Simulation summary

## tetragonal HfZr$_2$VS$_8$ [P-4m2]
PBE results
net magnetic moment μ: 0.08 μ_B/atom